ZnCdS₂ (I4̄2d, no. 122), (110) facet, 6.0 Å thick by PBEsol => ionization potential 6.0 eV